First-principles data

Q: What does r2SCAN give for Se₂Ti in Pa3̄ (P = 2 GPa) (remark: doubtful: it includes the strain energy of another functional's geometry)?
A: The enthalpy relative to the octahedral (1T) structure is 287.0 meV/atom.

Q: What does LDA give for HfSe₂ in Pa3̄ (P = 2 GPa)?
A: The enthalpy relative to the octahedral (1T) structure is 291.2 meV/atom.